compound, system, method, remark, result
gas-phase dissociation Mo(O)Me → MoO + CH3, -, r²SCAN-D4//ωB97X-D3(BJ), not checked against measurements, "bond strength (BDE, 0 K) 2.70 eV"
isolated Br⁰–Zr⁰ atom pair, "state: lowest found, energy reference: free atoms", scalar-relativistic CCSD(T), "not checked against measurements; less sure, as one determinant describes the pair poorly", interatomic potential at 2 Å -1.573 eV; interatomic potential at 2.2 Å -3.506 eV
wz-Ga0.75Sc0.25N with a cation-site Lu concentration of 4.17%, "0 GPa, Ga34Sc12Lu2N48 quasirandom supercell, single configuration", DFT (LDA), not checked against measurements, longitudinal sound velocity v33^D 6.90 km s⁻¹
gaseous ZrF2(OH)2, name: difluorodihydroxozirconium, ωB97M-V//ωB97X-D3(BJ), not checked against measurements; the ion is at best metastable, vertical detachment energy of the anion 1.16 eV
hafnon (HfSiO4), "Mo_Hf defect, dopant-favourable growth limit, (Δμ_Mo, Δμ_Hf) = (-2.09, -7.4) eV with respect to the elements", r²SCAN with HSE06 band edges, not checked against measurements, defect formation energy at the valence band maximum (q = +2) -3.33 eV; defect formation energy at the valence band maximum (q = +1) -1.39 eV; defect formation energy at the valence band maximum (q = 0) 1.73 eV; defect formation energy at the valence band maximum (q = -1) 6.12 eV; defect formation energy at the valence band maximum (q = -2) 12.78 eV; defect formation energy at the valence band maximum (q = -3) 19.48 eV
hydrogen interstitial near the heterointerface of an amorphous Al2O3 film on amorphous In3GaZn2O8, "z = 3.3 Å into a-In3GaZn2O8 (z = 0 at interface 2), nearest bonded atoms 1 O at q = +1, 1 In and 1 Zn at q = -1", TASK, one site in one model; the glass itself may hold the carrier; the same calculation in HSE06 missed its lab check, +1/-1 trap level above the valence band edge of amorphous In3GaZn2O8 1.99 eV
beta-Si3N4, "Al_Si-Va_N complex, charge +1, spin 1/2, on the N site with 3 Si at a mean 1.73 Å, about Cs symmetry, nucleus: N with 3 Si at 1.69 to 1.76 Å, 1.69 Å from the atom with the most spin, mean of 2 alike, the higher in isotropic coupling's size of 2 such", r²SCAN on HSE06 geometries, this charge is never the stable one; in a test radical the isotropic part was over 25% off the all-electron value, isotropic hyperfine parameter A_iso of ¹⁴N 7.05 MHz; axial part b of the ¹⁴N hyperfine interaction (A∥ = a_iso + 2b) 1.76 MHz
zincblende Ge0.5Si0.5, Ir_Si defect, DD-RSH-CAM, "spin-orbit coupling matters here, and is left out; less sure for a partly filled d or f shell", (0/+) defect level above the top of the valence band 0.42 eV; (0/+) defect level below the bottom of the conduction band 0.59 eV; (-/0) defect level above the top of the valence band 0.78 eV; (-/0) defect level below the bottom of the conduction band 0.23 eV
amorphous HfO2 with 6.7 OH per nm², "dimethylbis(methylcyclopentadienyl)hafnium adsorbed on a full inhibitor layer of acetic acid (bound by AcOH + OH* → C2H3O2* + H2O; 6.7 per nm²), 1.19 nm² cell", rev-vdW-DF2//r²SCAN+rVV10, not checked against measurements; one patch of a glass that a learned potential made, "energy of molecular adsorption, with negative values meaning bound -0.74 eV"
CH3CH(CH2)OH adsorbed on Rh(111), -, rev-vdW-DF2, this method missed its lab check, "formation energy relative to CH4(g), H2O(g) and H2(g) 1.83 eV"
wurtzite AlN, "Au_Al defect, charge state +1, 3 unpaired electrons, free-carrier scattering neglected, defect concentration 1 × 10²⁰ cm⁻³", r²SCAN + T-matrix and Boltzmann transport, this method missed its lab check on dopants that give free carriers; leaves out scattering by the defect's spin or reorientation, average mass-only phonon-defect scattering rate at 2 THz 8.9 ns⁻¹; average mass-only phonon-defect scattering rate at 3 THz 180 ns⁻¹; average mass-only phonon-defect scattering rate at 4 THz 510 ns⁻¹; average mass-only phonon-defect scattering rate at 6 THz 84 ns⁻¹; average mass-only phonon-defect scattering rate at 8 THz 56 ns⁻¹; average mass-only phonon-defect scattering rate at 12 THz 76 ns⁻¹
isolated Ne⁰–Tl⁰ atom pair, "state: lowest found, energy reference: free atoms", scalar-relativistic LDA, "not checked against measurements; lacks spin-orbit coupling, which matters here", interatomic potential at 0.9 Å 159.8 eV; interatomic potential at 1 Å 103.2 eV; interatomic potential at 1.1 Å 67.06 eV; interatomic potential at 1.2 Å 42.98 eV; interatomic potential at 1.3 Å 27.63 eV; interatomic potential at 1.4 Å 17.85 eV